When Heusler TbAu₂In is calculated with r²SCAN+rVV10, the net magnetic moment μ is 1.53 Bohr magnetons per atom. When PbTi2SnO6 (space group P4/mmm) (at 4.5 GPa) is calculated with DFT-r2SCAN, the ΔV/V is -2.202 %. We ran DFT-PBEsol on KLaTi2O6 (space group P4/mmm) (-2.4% biaxial strain in the (001) plane) and found that its cell volume per atom is 11.4 Å³/atom. We ran DFT-PBE on MgZnSSe (space group Pmm2) and found that its largest Mg–ligand distance in the first coordination shell is 2.564 Å. When Zn₂SSe (space group P3m1) is calculated with DFT-PBE (remark: without LO-TO splitting), the top zone-centre optical mode is 285 cm-1. When TaNbN2 (space group Pmm2) is calculated with DFT-PBE, the formation energy from the elements is -1.17 eV/atom. We ran DFT-PBEsol on PdNiGe₂ (space group P2₁/m) ([010] axis strained uniaxially by -0.75%) and found that its largest Pd–ligand distance in the first coordination shell is 2.904 Å and its average transverse strain is 0.297 %. We ran DFT-PBE on titanium nitride (lattice fixed to that of ZrN) and found that its bulk elastic modulus is 83 GPa. In experiments on unstrained TiN (cubic, Fm-3m), the bulk modulus is 325 GPa.